Simulation summary

compound & space group & case & functional & remark & formation energy [eV] \\
\hline
V$_2$O$_5$ & #43 & neutral vacant O site (site 3 of 3), 28-atom simulation cell, O-rich chemical potentials & LDA & doubtful: it includes the strain energy of another functional's geometry & 2.48 \\